Relaxed structures from a DFT study of the etch step (*N)2SiF2 + HF(g) + H2O(g) → (*N)SiF3 + *NH + H2O(g) (HF breaking the Si-N back bond, with H2O as the proton's relay; once the site has reacted with 1 HF) on amorphous Si3N4 with 4.3 NH2 and 4.3 NH per nm²

They can include metastable forms, forms that only their symmetry keeps from distorting, and reference structures, such as a clean host or a free molecule. Many lattices were held, and may come from another functional. Learned potentials proposed many of the starting structures, and made any amorphous part.

A slab (3 F, 30 H, 45 N, 1 O and 31 Si atoms), relaxed in r2SCAN+rVV10 with the first 39 atoms held:
110
Lattice="10.7284 0 0 0.5929 10.8538 0 0 0 25" pbc="T T F"
H 2.188 4.547 6
H 5.754 2.33 6.18
H 10.494 4.261 6.169
H 3.997 7.335 6.398
H 6.981 8.052 6.418
H 3.483 2.948 6.589
H 6.258 10.457 6.727
H 5.228 4.859 6.786
Si 1.007 4.577 6.898
H 1.956 8.568 7.009
H 10.335 1.802 7.179
N 3.734 6.919 7.282
Si 5.192 1.868 7.478
N 3.711 2.662 7.536
N 8.811 6.255 7.483
H 2.967 10.382 7.474
N 5.474 0.144 7.553
H 8.732 0.884 7.606
H 11.187 8.916 7.608
N 0.959 6.191 7.706
Si 7.428 7.49 7.714
N 8.138 0.096 7.828
Si 4.791 5.75 7.882
Si 2.231 7.385 7.867
N 10.335 8.554 8.019
N 1.193 3.546 8.275
Si 10.277 6.88 8.401
N 3.258 10.443 8.433
Si 10.619 2.415 8.501
N 6.178 6.616 8.522
Si 6.697 0.455 8.707
N 6.376 2.136 8.839
Si 2.889 3.427 8.774
Si 9.291 9.658 8.783
Si 8.696 4.95 8.914
N 7.897 8.588 8.904
N 9.094 3.269 8.985
N 3.942 4.813 9.137
N 2.371 7.853 9.543
Si 2.248 0.791 9.637
N 0.532 1.145 9.573
Si 3.492 9.249 9.625
Si 7.465 3.053 9.826
N 9.808 5.972 9.787
N 7.272 4.755 9.861
N 3.056 2.263 10.002
N 4.997 8.63 9.983
Si 6.661 8.915 10.046
Si 6.443 6.205 10.209
N 9.653 10.43 10.298
N 7.111 10.534 10.351
Si 3.926 5.08 10.832
N 3.427 10.548 10.849
Si 10.463 0.309 10.878
Si 1.997 7.041 11.121
N 7.082 7.578 11.093
N 5.031 6.272 11.236
N 2.308 5.309 11.325
Si 10.085 5.776 11.443
N 7.688 2.585 11.464
Si 8.44 10.325 11.527
Si 3.653 2.439 11.618
N 4.649 3.778 11.589
Si 4.735 7.922 11.587
N 1.003 9.831 11.704
N 10.534 4.125 11.795
N 0.414 7.111 11.753
N 10.058 1.374 12.139
N 3.076 8.013 12.121
Si 4.583 10.67 12.138
N 4.807 1.281 12.157
Si 9.311 2.897 12.25
Si 1.444 4.121 12.428
N 9.015 8.878 12.423
Si 6.46 1.816 12.536
H 5.092 3.995 12.479
N 8.777 6.038 12.515
Si 7.967 7.518 12.547
Si 10.703 8.629 12.464
N 5.39 9.23 12.511
N 2.266 2.573 12.641
Si 2.232 9.41 12.813
N 7.284 0.353 12.866
H 10.48 1.113 13.019
H 8.654 5.351 13.255
H 5.885 9.077 13.389
N 3.312 10.731 13.471
H 7.672 0.127 13.769
N 6.221 2.851 13.865
N 9.029 3.345 13.904
N 0.989 8.84 13.888
N 1.341 4.77 14.028
N 7.068 7.629 14.035
H 0.995 5.72 14.094
Si 2.254 1.582 14.202
H 6.919 3.509 14.174
H 9.908 3.651 14.32
H 6.473 6.84 14.265
H 3.725 10.267 14.302
F 0.694 1.879 14.488
H 8.631 2.636 14.51
H 5.424 2.743 14.474
H 2.168 4.677 14.605
H 1.15 8.145 14.606
F 3.482 2.475 14.811
H 7.65 7.841 14.837
F 2.275 0.75 15.688
O 3.915 9.151 15.816
H 4.772 9.061 16.242
H 3.518 9.955 16.192

A slab (3 F, 30 H, 45 N, 1 O and 31 Si atoms), relaxed in r2SCAN+rVV10 with the first 39 atoms held:
110
Lattice="10.7284 0 0 0.5929 10.8538 0 0 0 25" pbc="T T F"
H 2.188 4.547 6
H 5.754 2.33 6.18
H 10.494 4.261 6.169
H 3.997 7.335 6.398
H 6.981 8.052 6.418
H 3.483 2.948 6.589
H 6.258 10.457 6.727
H 5.228 4.859 6.786
Si 1.007 4.577 6.898
H 1.956 8.568 7.009
H 10.335 1.802 7.179
N 3.734 6.919 7.282
Si 5.192 1.868 7.478
N 3.711 2.662 7.536
N 8.811 6.255 7.483
H 2.967 10.382 7.474
N 5.474 0.144 7.553
H 8.732 0.884 7.606
H 11.187 8.916 7.608
N 0.959 6.191 7.706
Si 7.428 7.49 7.714
N 8.138 0.096 7.828
Si 4.791 5.75 7.882
Si 2.231 7.385 7.867
N 10.335 8.554 8.019
N 1.193 3.546 8.275
Si 10.277 6.88 8.401
N 3.258 10.443 8.433
Si 10.619 2.415 8.501
N 6.178 6.616 8.522
Si 6.697 0.455 8.707
N 6.376 2.136 8.839
Si 2.889 3.427 8.774
Si 9.291 9.658 8.783
Si 8.696 4.95 8.914
N 7.897 8.588 8.904
N 9.094 3.269 8.985
N 3.942 4.813 9.137
N 2.371 7.853 9.543
Si 2.248 0.791 9.637
N 0.533 1.146 9.573
Si 3.492 9.249 9.625
Si 7.465 3.053 9.827
N 9.808 5.972 9.787
N 7.272 4.755 9.862
N 3.058 2.263 10.001
N 4.997 8.63 9.984
Si 6.661 8.915 10.046
Si 6.443 6.205 10.209
N 9.653 10.431 10.297
N 7.111 10.534 10.351
Si 3.927 5.08 10.832
N 3.429 10.549 10.849
Si 10.464 0.309 10.877
Si 1.997 7.04 11.122
N 7.083 7.579 11.094
N 5.031 6.272 11.236
N 2.308 5.308 11.325
Si 10.084 5.775 11.442
N 7.688 2.585 11.465
Si 8.441 10.325 11.526
Si 3.653 2.439 11.617
N 4.65 3.778 11.588
Si 4.733 7.921 11.588
N 1.004 9.829 11.7
N 10.532 4.125 11.795
N 0.414 7.11 11.754
N 10.059 1.374 12.137
N 3.075 8.013 12.121
Si 4.583 10.67 12.139
N 4.807 1.281 12.157
Si 9.311 2.895 12.25
Si 1.442 4.122 12.426
N 9.016 8.879 12.421
Si 6.461 1.815 12.537
H 5.096 3.994 12.477
N 8.774 6.035 12.512
Si 7.97 7.518 12.546
Si 10.704 8.628 12.463
N 5.387 9.229 12.516
N 2.266 2.573 12.637
Si 2.231 9.411 12.812
N 7.285 0.352 12.866
H 10.476 1.11 13.02
H 8.657 5.354 13.258
H 5.888 9.073 13.388
N 3.31 10.735 13.471
H 7.671 0.124 13.769
N 6.222 2.849 13.866
N 9.032 3.337 13.906
N 0.987 8.843 13.887
N 1.331 4.76 14.029
N 7.079 7.632 14.038
H 0.959 5.7 14.103
Si 2.253 1.588 14.199
H 6.927 3.497 14.182
H 9.911 3.648 14.32
H 6.512 6.829 14.292
H 3.709 10.268 14.304
F 0.691 1.872 14.485
H 8.646 2.621 14.511
H 5.427 2.739 14.477
H 2.162 4.685 14.604
H 1.158 8.154 14.608
F 3.476 2.486 14.808
H 7.659 7.883 14.83
F 2.281 0.756 15.688
O 3.641 9.056 15.808
H 3.259 9.89 16.136
H 4.44 8.922 16.328

A slab (3 F, 30 H, 45 N, 1 O and 31 Si atoms), relaxed in r2SCAN+rVV10 with the first 39 atoms held:
110
Lattice="10.7284 0 0 0.5929 10.8538 0 0 0 25" pbc="T T F"
H 2.188 4.547 6
H 5.754 2.33 6.18
H 10.494 4.261 6.169
H 3.997 7.335 6.398
H 6.981 8.052 6.418
H 3.483 2.948 6.589
H 6.258 10.457 6.727
H 5.228 4.859 6.786
Si 1.007 4.577 6.898
H 1.956 8.568 7.009
H 10.335 1.802 7.179
N 3.734 6.919 7.282
Si 5.192 1.868 7.478
N 3.711 2.662 7.536
N 8.811 6.255 7.483
H 2.967 10.382 7.474
N 5.474 0.144 7.553
H 8.732 0.884 7.606
H 11.187 8.916 7.608
N 0.959 6.191 7.706
Si 7.428 7.49 7.714
N 8.138 0.096 7.828
Si 4.791 5.75 7.882
Si 2.231 7.385 7.867
N 10.335 8.554 8.019
N 1.193 3.546 8.275
Si 10.277 6.88 8.401
N 3.258 10.443 8.433
Si 10.619 2.415 8.501
N 6.178 6.616 8.522
Si 6.697 0.455 8.707
N 6.376 2.136 8.839
Si 2.889 3.427 8.774
Si 9.291 9.658 8.783
Si 8.696 4.95 8.914
N 7.897 8.588 8.904
N 9.094 3.269 8.985
N 3.942 4.813 9.137
N 2.371 7.853 9.543
N 0.526 1.127 9.566
Si 3.493 9.261 9.635
Si 2.243 0.787 9.655
Si 7.475 3.043 9.83
N 9.802 5.962 9.773
N 7.278 4.746 9.876
N 4.995 8.631 9.998
N 3.001 2.29 10.062
Si 6.664 8.908 10.055
Si 6.446 6.199 10.201
N 9.665 10.432 10.317
N 7.117 10.53 10.345
Si 3.954 5.084 10.822
Si 10.507 0.268 10.901
N 3.412 10.547 10.858
Si 1.981 7.066 11.088
N 7.123 7.545 11.055
N 5.043 6.279 11.242
N 2.327 5.349 11.288
Si 10.059 5.781 11.422
N 7.725 2.544 11.463
N 4.736 3.774 11.52
Si 8.437 10.329 11.53
Si 3.701 2.467 11.639
Si 4.699 7.924 11.588
N 11.115 7.11 11.686
N 0.987 9.772 11.749
N 10.524 4.124 11.761
N 3.053 7.959 12.133
N 4.766 1.254 12.209
N 10.243 1.396 12.153
Si 9.363 2.846 12.24
Si 4.486 10.638 12.243
H 5.165 4.001 12.419
Si 1.416 4.314 12.377
N 8.965 8.861 12.43
Si 6.461 1.787 12.54
Si 7.93 7.498 12.538
Si 10.657 8.59 12.462
N 5.451 9.204 12.493
N 8.828 6.058 12.575
N 2.428 2.934 12.787
N 7.398 0.41 12.889
Si 2.193 9.315 12.899
H 10.442 1.004 13.065
H 8.532 5.274 13.15
H 5.569 9.113 13.498
N 3.257 10.51 13.475
H 7.816 10.724 13.733
N 6.194 2.896 13.826
N 9.07 3.231 13.914
N 1.133 5.01 13.94
N 0.909 8.71 13.914
H 10.989 5.516 14.034
H 6.1 6.986 13.967
N 7.012 7.428 14.047
H 6.977 3.438 14.164
H 9.931 3.517 14.375
H 1.875 5.527 14.392
H 8.671 2.469 14.453
Si 2.589 2.753 14.465
H 3.523 10.512 14.451
H 5.582 2.595 14.573
H 1.022 7.95 14.571
H 7.532 6.864 14.716
F 3.666 1.67 14.913
H 6.842 9.006 14.96
F 1.267 2.305 15.204
F 3.215 4.007 15.224
O 6.613 9.931 15.23
H 6.658 9.951 16.19

A slab (3 F, 30 H, 45 N, 1 O and 31 Si atoms), relaxed in r2SCAN+rVV10 with the first 39 atoms held:
110
Lattice="10.7284 0 0 0.5929 10.8538 0 0 0 25" pbc="T T F"
H 2.188 4.547 6
H 5.754 2.33 6.18
H 10.494 4.261 6.169
H 3.997 7.335 6.398
H 6.981 8.052 6.418
H 3.483 2.948 6.589
H 6.258 10.457 6.727
H 5.228 4.859 6.786
Si 1.007 4.577 6.898
H 1.956 8.568 7.009
H 10.335 1.802 7.179
N 3.734 6.919 7.282
Si 5.192 1.868 7.478
N 3.711 2.662 7.536
N 8.811 6.255 7.483
H 2.967 10.382 7.474
N 5.474 0.144 7.553
H 8.732 0.884 7.606
H 11.187 8.916 7.608
N 0.959 6.191 7.706
Si 7.428 7.49 7.714
N 8.138 0.096 7.828
Si 4.791 5.75 7.882
Si 2.231 7.385 7.867
N 10.335 8.554 8.019
N 1.193 3.546 8.275
Si 10.277 6.88 8.401
N 3.258 10.443 8.433
Si 10.619 2.415 8.501
N 6.178 6.616 8.522
Si 6.697 0.455 8.707
N 6.376 2.136 8.839
Si 2.889 3.427 8.774
Si 9.291 9.658 8.783
Si 8.696 4.95 8.914
N 7.897 8.588 8.904
N 9.094 3.269 8.985
N 3.942 4.813 9.137
N 2.371 7.853 9.543
N 0.526 1.127 9.565
Si 3.492 9.261 9.635
Si 2.243 0.787 9.654
Si 7.475 3.044 9.83
N 9.802 5.962 9.773
N 7.278 4.747 9.876
N 4.995 8.631 9.999
N 3.002 2.29 10.061
Si 6.664 8.909 10.055
Si 6.446 6.199 10.201
N 9.665 10.432 10.317
N 7.117 10.531 10.345
Si 3.954 5.084 10.822
Si 10.506 0.268 10.9
N 3.412 10.548 10.858
Si 1.981 7.067 11.088
N 7.122 7.546 11.055
N 5.043 6.279 11.242
N 2.327 5.35 11.288
Si 10.059 5.782 11.421
N 7.725 2.544 11.463
N 4.735 3.774 11.52
Si 8.437 10.331 11.531
Si 3.7 2.467 11.639
Si 4.699 7.923 11.589
N 11.115 7.11 11.686
N 0.987 9.772 11.749
N 10.524 4.125 11.761
N 3.053 7.959 12.133
N 4.765 1.254 12.209
N 10.241 1.395 12.152
Si 9.363 2.846 12.24
Si 4.484 10.639 12.244
H 5.164 4.001 12.419
Si 1.416 4.315 12.377
N 8.966 8.863 12.43
Si 6.46 1.788 12.54
Si 7.931 7.5 12.537
Si 10.657 8.59 12.461
N 5.45 9.205 12.494
N 8.827 6.058 12.574
N 2.427 2.935 12.787
N 7.396 0.411 12.889
Si 2.192 9.315 12.9
H 10.452 1.008 13.064
H 8.532 5.276 13.151
H 5.568 9.107 13.499
N 3.256 10.51 13.476
H 7.806 10.724 13.731
N 6.193 2.897 13.826
N 9.07 3.231 13.913
N 1.133 5.012 13.94
N 0.908 8.708 13.914
H 10.991 5.522 14.033
H 6.118 6.968 13.98
N 7.018 7.437 14.05
H 6.977 3.439 14.163
H 9.931 3.517 14.375
H 1.877 5.526 14.393
H 8.671 2.469 14.452
Si 2.589 2.751 14.464
H 3.522 10.512 14.452
H 5.583 2.596 14.574
H 1.024 7.947 14.569
H 7.556 6.898 14.725
F 3.667 1.67 14.912
H 6.848 9.017 14.955
F 1.265 2.303 15.201
F 3.212 4.007 15.225
O 6.628 9.941 15.236
H 6.756 9.97 16.187

A slab (3 F, 30 H, 45 N, 1 O and 31 Si atoms), relaxed in r2SCAN+rVV10 with the first 39 atoms held:
110
Lattice="10.7284 0 0 0.5929 10.8538 0 0 0 25" pbc="T T F"
H 2.188 4.547 6
H 5.754 2.33 6.18
H 10.494 4.261 6.169
H 3.997 7.335 6.398
H 6.981 8.052 6.418
H 3.483 2.948 6.589
H 6.258 10.457 6.727
H 5.228 4.859 6.786
Si 1.007 4.577 6.898
H 1.956 8.568 7.009
H 10.335 1.802 7.179
N 3.734 6.919 7.282
Si 5.192 1.868 7.478
N 3.711 2.662 7.536
N 8.811 6.255 7.483
H 2.967 10.382 7.474
N 5.474 0.144 7.553
H 8.732 0.884 7.606
H 11.187 8.916 7.608
N 0.959 6.191 7.706
Si 7.428 7.49 7.714
N 8.138 0.096 7.828
Si 4.791 5.75 7.882
Si 2.231 7.385 7.867
N 10.335 8.554 8.019
N 1.193 3.546 8.275
Si 10.277 6.88 8.401
N 3.258 10.443 8.433
Si 10.619 2.415 8.501
N 6.178 6.616 8.522
Si 6.697 0.455 8.707
N 6.376 2.136 8.839
Si 2.889 3.427 8.774
Si 9.291 9.658 8.783
Si 8.696 4.95 8.914
N 7.897 8.588 8.904
N 9.094 3.269 8.985
N 3.942 4.813 9.137
N 2.371 7.853 9.543
Si 2.255 0.784 9.638
N 0.538 1.152 9.579
Si 3.498 9.256 9.622
Si 7.468 3.048 9.833
N 9.811 5.967 9.789
N 7.273 4.751 9.869
N 3.063 2.261 9.999
N 4.998 8.626 9.973
Si 6.66 8.915 10.047
Si 6.44 6.205 10.209
N 9.657 10.448 10.3
N 7.114 10.533 10.344
Si 3.935 5.089 10.828
N 3.445 10.546 10.828
Si 10.494 0.285 10.881
Si 1.99 7.073 11.129
N 7.075 7.574 11.088
N 5.023 6.285 11.234
N 2.321 5.333 11.346
Si 10.072 5.773 11.448
N 7.706 2.558 11.471
Si 8.44 10.324 11.515
Si 3.709 2.44 11.58
N 4.687 3.785 11.56
Si 4.737 7.941 11.58
N 0.995 9.776 11.681
N 10.542 4.12 11.807
N 0.409 7.091 11.772
N 4.792 1.262 12.188
N 10.201 1.387 12.156
N 3.071 8.023 12.158
Si 4.506 10.66 12.213
Si 9.346 2.863 12.253
Si 1.459 4.178 12.415
N 8.987 8.865 12.409
H 5.112 4 12.462
N 8.766 6.03 12.517
Si 10.681 8.614 12.474
N 5.398 9.242 12.509
Si 6.466 1.801 12.554
N 2.322 2.659 12.628
Si 7.937 7.506 12.557
N 7.401 0.407 12.88
Si 2.194 9.449 12.881
H 10.136 0.901 13.045
H 8.611 5.336 13.242
H 5.808 9.062 13.426
N 3.217 10.741 13.432
H 3.536 7.036 13.747
H 7.924 10.723 13.733
Si 2.253 1.489 13.889
N 6.167 2.85 13.866
N 9.027 3.257 13.913
N 0.927 8.857 13.902
N 1.514 4.828 14.029
N 7.022 7.599 14.024
H 6.87 3.466 14.243
H 6.295 6.911 14.202
H 0.961 5.647 14.26
H 3.153 5.675 14.306
H 9.866 3.583 14.381
H 8.614 2.529 14.485
H 5.391 2.674 14.489
O 3.738 6.449 14.51
F 0.877 1.603 14.679
H 1.043 8.267 14.72
H 1.506 4.189 14.815
H 7.569 7.721 14.868
F 3.324 1.931 14.994
H 2.743 6.943 15.579
F 1.964 7.165 16.123

A slab (3 F, 30 H, 45 N, 1 O and 31 Si atoms), relaxed in r2SCAN+rVV10 with the first 39 atoms held:
110
Lattice="10.7284 0 0 0.5929 10.8538 0 0 0 25" pbc="T T F"
H 2.188 4.547 6
H 5.754 2.33 6.18
H 10.494 4.261 6.169
H 3.997 7.335 6.398
H 6.981 8.052 6.418
H 3.483 2.948 6.589
H 6.258 10.457 6.727
H 5.228 4.859 6.786
Si 1.007 4.577 6.898
H 1.956 8.568 7.009
H 10.335 1.802 7.179
N 3.734 6.919 7.282
Si 5.192 1.868 7.478
N 3.711 2.662 7.536
N 8.811 6.255 7.483
H 2.967 10.382 7.474
N 5.474 0.144 7.553
H 8.732 0.884 7.606
H 11.187 8.916 7.608
N 0.959 6.191 7.706
Si 7.428 7.49 7.714
N 8.138 0.096 7.828
Si 4.791 5.75 7.882
Si 2.231 7.385 7.867
N 10.335 8.554 8.019
N 1.193 3.546 8.275
Si 10.277 6.88 8.401
N 3.258 10.443 8.433
Si 10.619 2.415 8.501
N 6.178 6.616 8.522
Si 6.697 0.455 8.707
N 6.376 2.136 8.839
Si 2.889 3.427 8.774
Si 9.291 9.658 8.783
Si 8.696 4.95 8.914
N 7.897 8.588 8.904
N 9.094 3.269 8.985
N 3.942 4.813 9.137
N 2.371 7.853 9.543
Si 2.256 0.784 9.638
N 0.539 1.152 9.579
Si 3.497 9.256 9.622
Si 7.468 3.048 9.833
N 9.811 5.967 9.789
N 7.273 4.751 9.87
N 3.063 2.261 9.998
N 4.998 8.626 9.973
Si 6.66 8.916 10.046
Si 6.439 6.205 10.209
N 9.657 10.449 10.299
N 7.114 10.533 10.344
Si 3.933 5.089 10.828
N 3.445 10.546 10.828
Si 10.495 0.286 10.881
Si 1.99 7.073 11.129
N 7.073 7.575 11.089
N 5.022 6.285 11.234
N 2.319 5.332 11.344
Si 10.071 5.773 11.448
N 7.704 2.557 11.471
Si 8.44 10.325 11.514
Si 3.708 2.44 11.581
N 4.685 3.785 11.562
Si 4.737 7.941 11.58
N 0.994 9.776 11.681
N 10.54 4.122 11.811
N 0.409 7.091 11.773
N 4.792 1.262 12.189
N 10.2 1.387 12.155
N 3.071 8.023 12.159
Si 4.505 10.66 12.213
Si 9.344 2.863 12.254
Si 1.459 4.179 12.416
N 8.987 8.866 12.406
H 5.113 3.999 12.463
N 8.765 6.031 12.518
Si 10.681 8.615 12.473
N 5.397 9.242 12.51
Si 6.465 1.801 12.554
N 2.32 2.658 12.627
Si 7.936 7.508 12.557
N 7.401 0.407 12.88
Si 2.193 9.448 12.881
H 10.134 0.901 13.043
H 8.611 5.338 13.243
H 5.811 9.064 13.425
N 3.215 10.74 13.432
H 3.534 7.047 13.744
H 7.918 10.719 13.731
Si 2.247 1.488 13.888
N 6.165 2.849 13.866
N 9.025 3.252 13.915
N 0.926 8.857 13.903
N 1.522 4.829 14.028
N 7.026 7.606 14.026
H 6.87 3.464 14.243
H 6.29 6.927 14.203
H 0.975 5.65 14.265
H 3.177 5.681 14.304
H 9.866 3.568 14.387
H 8.607 2.521 14.479
H 5.391 2.67 14.491
O 3.746 6.464 14.509
F 0.869 1.598 14.675
H 1.04 8.264 14.718
H 1.527 4.192 14.815
H 7.578 7.717 14.867
F 3.314 1.931 14.996
H 2.739 6.941 15.577
F 1.956 7.149 16.121

A slab (3 F, 30 H, 45 N, 1 O and 31 Si atoms), relaxed in r2SCAN+rVV10 with the first 39 atoms held:
110
Lattice="10.7284 0 0 0.5929 10.8538 0 0 0 25" pbc="T T F"
H 2.188 4.547 6
H 5.754 2.33 6.18
H 10.494 4.261 6.169
H 3.997 7.335 6.398
H 6.981 8.052 6.418
H 3.483 2.948 6.589
H 6.258 10.457 6.727
H 5.228 4.859 6.786
Si 1.007 4.577 6.898
H 1.956 8.568 7.009
H 10.335 1.802 7.179
N 3.734 6.919 7.282
Si 5.192 1.868 7.478
N 3.711 2.662 7.536
N 8.811 6.255 7.483
H 2.967 10.382 7.474
N 5.474 0.144 7.553
H 8.732 0.884 7.606
H 11.187 8.916 7.608
N 0.959 6.191 7.706
Si 7.428 7.49 7.714
N 8.138 0.096 7.828
Si 4.791 5.75 7.882
Si 2.231 7.385 7.867
N 10.335 8.554 8.019
N 1.193 3.546 8.275
Si 10.277 6.88 8.401
N 3.258 10.443 8.433
Si 10.619 2.415 8.501
N 6.178 6.616 8.522
Si 6.697 0.455 8.707
N 6.376 2.136 8.839
Si 2.889 3.427 8.774
Si 9.291 9.658 8.783
Si 8.696 4.95 8.914
N 7.897 8.588 8.904
N 9.094 3.269 8.985
N 3.942 4.813 9.137
N 2.371 7.853 9.543
Si 2.254 0.786 9.636
N 0.537 1.149 9.578
Si 3.497 9.252 9.626
Si 7.468 3.049 9.833
N 9.807 5.969 9.786
N 7.274 4.752 9.868
N 3.06 2.263 10.001
N 4.997 8.618 9.975
Si 6.658 8.914 10.049
Si 6.443 6.205 10.207
N 9.663 10.436 10.304
N 7.117 10.533 10.346
Si 3.934 5.089 10.831
N 3.445 10.552 10.83
Si 10.492 0.293 10.885
Si 1.997 7.064 11.133
N 7.096 7.57 11.082
N 5.034 6.28 11.243
N 2.323 5.326 11.348
Si 10.079 5.775 11.44
N 7.701 2.568 11.473
Si 8.443 10.324 11.517
Si 3.704 2.443 11.584
N 4.689 3.782 11.559
Si 4.719 7.931 11.587
N 0.992 9.803 11.718
N 10.538 4.126 11.795
N 0.406 7.104 11.75
N 10.186 1.398 12.148
N 3.071 8.033 12.136
N 4.796 1.267 12.189
Si 4.517 10.664 12.199
Si 9.344 2.878 12.257
Si 1.442 4.18 12.441
N 8.992 8.872 12.433
H 5.117 3.994 12.459
N 8.777 6.028 12.525
Si 7.957 7.504 12.542
Si 10.692 8.614 12.48
N 5.413 9.244 12.481
Si 6.467 1.808 12.551
N 2.328 2.658 12.644
N 7.386 0.402 12.875
Si 2.209 9.422 12.879
H 10.175 0.93 13.047
H 8.654 5.338 13.261
H 5.931 9.101 13.34
N 3.248 10.715 13.455
H 8.009 10.775 13.762
Si 2.243 1.483 13.901
N 6.179 2.857 13.869
N 9.06 3.27 13.925
N 0.952 8.81 13.912
N 7.024 7.564 14.038
N 1.277 4.737 14.058
H 0.778 5.611 14.182
H 6.514 6.699 14.206
H 6.92 3.419 14.262
H 9.931 3.587 14.354
H 8.68 2.531 14.506
H 5.431 2.649 14.517
H 2.113 4.796 14.63
H 1.13 8.101 14.614
F 0.854 1.497 14.665
H 7.629 7.71 14.842
F 3.307 1.901 15.019
H 5.185 8.447 15.049
H 4.078 9.529 14.975
O 4.397 8.776 15.511
H 3.331 7.656 15.618
F 2.663 6.955 15.653

A slab (3 F, 30 H, 45 N, 1 O and 31 Si atoms), relaxed in r2SCAN+rVV10 with the first 39 atoms held:
110
Lattice="10.7284 0 0 0.5929 10.8538 0 0 0 25" pbc="T T F"
H 2.188 4.547 6
H 5.754 2.33 6.18
H 10.494 4.261 6.169
H 3.997 7.335 6.398
H 6.981 8.052 6.418
H 3.483 2.948 6.589
H 6.258 10.457 6.727
H 5.228 4.859 6.786
Si 1.007 4.577 6.898
H 1.956 8.568 7.009
H 10.335 1.802 7.179
N 3.734 6.919 7.282
Si 5.192 1.868 7.478
N 3.711 2.662 7.536
N 8.811 6.255 7.483
H 2.967 10.382 7.474
N 5.474 0.144 7.553
H 8.732 0.884 7.606
H 11.187 8.916 7.608
N 0.959 6.191 7.706
Si 7.428 7.49 7.714
N 8.138 0.096 7.828
Si 4.791 5.75 7.882
Si 2.231 7.385 7.867
N 10.335 8.554 8.019
N 1.193 3.546 8.275
Si 10.277 6.88 8.401
N 3.258 10.443 8.433
Si 10.619 2.415 8.501
N 6.178 6.616 8.522
Si 6.697 0.455 8.707
N 6.376 2.136 8.839
Si 2.889 3.427 8.774
Si 9.291 9.658 8.783
Si 8.696 4.95 8.914
N 7.897 8.588 8.904
N 9.094 3.269 8.985
N 3.942 4.813 9.137
N 2.371 7.853 9.543
Si 2.258 0.786 9.636
N 0.542 1.154 9.578
Si 3.498 9.252 9.628
Si 7.467 3.05 9.834
N 9.808 5.968 9.785
N 7.274 4.753 9.871
N 3.064 2.262 10.001
N 4.997 8.624 9.988
Si 6.659 8.911 10.051
Si 6.441 6.207 10.211
N 7.114 10.531 10.346
N 9.66 10.454 10.298
Si 3.937 5.087 10.83
N 3.442 10.552 10.835
Si 10.49 0.303 10.88
Si 1.997 7.061 11.126
N 7.089 7.571 11.09
N 5.028 6.281 11.238
N 2.323 5.323 11.34
Si 10.073 5.778 11.441
N 7.701 2.566 11.476
Si 8.443 10.328 11.512
Si 3.71 2.441 11.583
N 4.691 3.782 11.562
Si 4.721 7.929 11.601
N 0.409 7.101 11.746
N 0.986 9.807 11.705
N 10.537 4.129 11.803
N 10.196 1.406 12.15
N 3.063 8.031 12.129
N 4.795 1.262 12.194
Si 4.521 10.657 12.202
Si 9.341 2.88 12.259
Si 1.443 4.186 12.428
N 8.998 8.874 12.404
H 5.113 4.005 12.462
N 8.78 6.039 12.527
Si 10.686 8.615 12.455
N 5.393 9.234 12.519
Si 6.47 1.804 12.557
N 2.327 2.665 12.638
Si 7.95 7.513 12.557
N 7.402 0.408 12.879
Si 2.207 9.421 12.852
H 10.122 0.915 13.035
H 8.633 5.346 13.255
H 5.866 9.064 13.409
N 3.232 10.721 13.452
H 7.927 10.722 13.731
Si 2.221 1.492 13.886
N 6.175 2.841 13.879
N 9.045 3.27 13.922
N 0.948 8.814 13.898
N 7.067 7.648 14.032
N 1.308 4.756 14.051
H 6.868 3.477 14.243
H 0.747 5.592 14.17
H 6.318 7 14.261
H 9.913 3.556 14.373
H 8.617 2.546 14.489
H 5.393 2.678 14.496
H 2.177 4.878 14.562
H 1.109 8.073 14.568
F 0.838 1.503 14.662
F 4.358 6.72 14.937
H 7.619 7.83 14.861
H 3.922 9.794 14.9
F 3.279 1.888 15.023
H 4.284 7.658 15.172
O 4.27 9.155 15.574
H 3.809 9.362 16.393
